InGaAl6As6BiSb [Cm] by PBEsol → energy of mixing ΔE_mix (reference states: In2Al6As6BiSb and Ga2Al6As6BiSb, both in space group Cm) -0.549 meV per atom